Crystal; Symmetry; Theory; Result
W₇ReAlSi₃; C2; r2SCAN; "TD-DFT reflectivity R at λ = 58.4 nm 50.6 %; TD-DFT reflectivity R at λ = 30.4 nm 0.35 %; inverse absorption coefficient α⁻¹ at 58.4 nm from time-dependent density functional theory 7.0 nm; inverse absorption coefficient α⁻¹ at 30.4 nm from time-dependent density functional theory 21.5 nm"
elpasolite Cs₂NaYI₆; -; LDA; "TD-DFT reflectivity R at λ = 58.4 nm 3.4 %; TD-DFT reflectivity R at λ = 30.4 nm 0.12 %; inverse absorption coefficient α⁻¹ at 58.4 nm from time-dependent density functional theory 17.3 nm; inverse absorption coefficient α⁻¹ at 30.4 nm from time-dependent density functional theory 123.6 nm; ratio of the absorption depth at 30.4 nm to that at 58.4 nm 7.1"